DFT results

Q: What does PBEsol on rescaled r2SCAN geometries give for the bound O–vacancy pair, with the vacancy on the Nb site, in NbB2 (niobium diboride) [P6/mmm] (relative to the defect-free crystal, O adjacent to 2 B, H2O as O source and H2 as by-product, pure Nb as reservoir for the removed Nb) (remark: not checked against measurements; the real crystal is probably full of vacancies, unlike this ideal one)?
A: The solution energy E_sol excluding zero-point energy is 4.83 eV and the heat of solution with the ZPE correction calculated in r2SCAN is 4.65 eV.

Q: What does TASK on r2SCAN geometries give for AlSb (F-43m) with Ge on 1.56% of the Sb sites (2.7×10²⁰ cm⁻³) (periodic array of neutral dopants, at the undoped r2SCAN+rVV10 lattice, no spin-orbit coupling) (remark: not checked against measurements)?
A: The conduction valley offset ΔEL from the band edge (undoped host) is 0.373 eV, the doping-induced shift of the L valley relative to the conduction band edge is -0.005 eV, the conduction valley offset ΔEΓ from the band edge (undoped host) is 0.956 eV and the Δ(EΓ − Ec) of the Γ conduction valley on doping is -0.008 eV.

Q: What does PBEsol on r2SCAN+rVV10 geometries give for an unsupported slab model of β-Ga2O3(100) built from 6 cation layers of the C2/m crystal (bare (2×1) cell, 1 In_Ga per 35 Å², dopants in the cation layer beneath the outermost one, indexed on a 12.2 × 3.0 × 5.8 Å cell) (remark: the same calculation in r2SCAN+rVV10 missed its lab check)?
A: The E_seg(In) vs. slab center, negative means segregation is favored is -0.063 eV per In.

Task: estimate the r2SCAN+rVV10//rev-vdW-DF2 result for CH2CHNCH2 surface species on a NiAl(100) slab with aluminum termination (remark: the same calculation in rev-vdW-DF2 missed its lab check).
Answer: energy of adsorption (negative = exothermic) -3.67 eV and formation energy relative to CH4(g), NH3(g) and H2(g) 1.96 eV

Task: estimate the r2SCAN+rVV10//rev-vdW-DF2 result for CH2CCHC adsorbed on the Ir(111) surface precovered with 3.9 × 10^14 C atoms/cm² (surface cell area 1.03 nm²) (remark: the same calculation in rev-vdW-DF2 missed its lab check on clean surfaces; the search may have missed a lower arrangement of the layer).
Answer: formation energy with CH4(g) and H2(g) as reference states 4.72 eV and shift in adsorption energy vs. the clean surface (positive if weaker) 0.89 eV

Q: What does RPBE on r2SCAN geometries give for the recoil ejection of SiH from the surface of Si0.5Ge0.5(100)-(2×1), with one H on each dimer atom (kick along the outward normal to the group SiH as a whole, which has 2 Si-Si and 1 Si-Ge bonds to the surface and whose Si lies 1.54 Å below the highest atom, 1.22 nm² cell at 0 K) (remark: not checked against measurements)?
A: The frozen-fragment dissociation energy for loss of neutral SiH is 6.19 eV.

Q: What does ωB97X-D3(BJ) give for the reactant complex of the gas-phase abstraction Ir(Me-amd)(CO)2 + CH3 → Ir(CH3NC(CH2)NCH3)(CO)2 + CH4 (doublet; Me-amd: N,N'-dimethylacetamidinate)?
A: The molar entropy at 298 K and 1 bar referenced to the isolated reactants is -94.7 J/(mol K), the Σq_Hirshfeld (atoms of reactant 1) is 0.00 e and the integrated spin density on the atoms of reactant 1 is 0.03.

Task: estimate the HSE06 on r2SCAN geometries result for an In atom (bonded to 5 O; to 6 O without the defect; 2.48 Å from the defect) at an O vacancy (charge +2; the missing O was bonded to 3 In; nearest metals In at 2.3 Å, In at 2.4 Å, In at 2.5 Å, Zn at 3.2 Å and In at 3.4 Å) in amorphous 2:1:2 indium-gallium-zinc oxide (remark: such values missed their lab check, which had only other elements; a learned potential made the glass; includes a lasting rearrangement of the glass; the sign means little, as η is near 1).
Answer: indium-115 quadrupolar coupling C_Q 196 MHz